transition-state theory on HSE06-D3(BJ)//r2SCAN+rVV10 run on wurtzite-phase ZnO(0001) ALD starting surface with 5.6 bridging hydroxyls (OH) per nm², reaction O-ZnEt* + O3 → O-Zn(CH2CH2-OOOH)* (oxidant's insertion; following O-H* + ZnEt2 → O-ZnEt* + C2H6; the grafted Zn is bonded to one O and one OH of the surface), 1.08 nm² cell (remark: not checked against measurements; a higher saddle may lie on the way; a spin crossing wasn't calculated; one determinant describes ozone poorly; the polar slab has an unscreened field) finished: log10 of the rate of crossing the barrier in s⁻¹ (from the gas at 1 Torr, per free site, 300 °C) = 4.6, log10 of the rate of crossing the barrier in s⁻¹ (from the gas at 1 Torr, per free site, 400 °C) = 4.3
DD-PBE0 on HSE06 geometries run on 4H-SiC (P63mc), vacancy of Si, 4H polytype, charge -3, spin 1/2, on the quasi-cubic site of Si, about Cs symmetry, nucleus: C with 4 Si at 1.88 to 1.91 Å, 2.91 Å from the atom with the most spin, mean of 2 alike finished: isotropic ¹³C hyperfine coupling a = 14.8 MHz, axial ¹³C hyperfine coupling b (A∥ = a + 2b) = 4.50 MHz, net spin on the atom (in its Voronoi cell) = 0.040 electrons